At the optB88-vdW level, the (11-20) facet of TaNbC (P3m1, trigonal) (film thickness 6.3 Å) shows a work function of 3.85 eV.
According to PBE, a neutral K-on-Cs antisite defect (K_{Cs}) in CsK3Cl4 (Pm-3m, cubic) (pure-element reservoirs, 32-atom supercell) has a formation energy of -0.29 eV.
According to PBEsol, the (100) facet of Al3As2Sb (Imm2, orthorhombic) (film thickness 10.3 Å) has an electron affinity of 4.57 eV.
At the PBE level, a neutral Ti vacancy in a sheet of SnMgTiTe4 (28-atom cell) shows a density of states within about 0.4 eV of the Fermi level of 0.424 states/eV per atom.
At the PBE+D3(BJ) level, vanadium at the W position (next to 6 S) in W2S3Se (P3m1, trigonal) ((0001)-oriented, in-plane biaxial strain of +1%, 1 of 8 sites doped) shows a substitution energy of -0.23 eV.
At the PBE level, the (110) facet of half-Heusler ScAuSn (film thickness 4.5 Å) shows an electron affinity of 3.79 eV.
At the PBE0@PBE level, a two-dimensional crystal of Ga3Te2Se (Cm, monoclinic) (2-layer slab) (remark: doubtful) shows an ionization potential of 5.55 eV.
According to PBEsol, Hf at the Ti position (Hf_{Ti}) in A15 Ti3Ir (Hf doping level: 16.7%) has a mean distance from the doped site to its 14 nearest neighbours of 2.919 Å and a change in volume per atom of 4.045 %.
At the r2SCAN+D3(BJ) level, a two-dimensional crystal of tetragonal barium tin tetrafluoride (2-layer slab) shows an ionization potential of 5.93 eV.
According to PBEsol, CrVO3 (R3c, rhombohedral) (remark: not the ground state) has a magnetic moment of 1.00 μB/atom.
At the optB88-vdW level, the (10-10) facet of Zr3CN2 (P-3m1, trigonal) (film thickness 11.3 Å) (remark: doubtful: it includes the strain energy of another functional's geometry) shows a surface energy of 3.01 J/m2.
At the PBE level, the (010) facet of Al5InAs6 (Cm, monoclinic) (film thickness 18.3 Å) shows a theoretical smallest direct gap of 1.515 eV.